Simulation summary

r2SCAN gives ordered Sn0.5Ge0.25Si0.25 (I-42d, tetragonal) a C11 of 97.1 GPa, a C12 of 40.4 GPa, a C13 of 40.6 GPa, a C33 of 97.1 GPa, a C44 of 49.1 GPa and a C66 of 49.0 GPa.
r2SCAN+rVV10 gives C3H6LiO7P (P-1, triclinic) a u_rms(O) along a at 298 K of 0.153 angstrom, an RMS atomic displacement (O, b axis, 298 K) of 0.132 angstrom and an O c-axis RMS displacement at 298 K of 0.172 angstrom.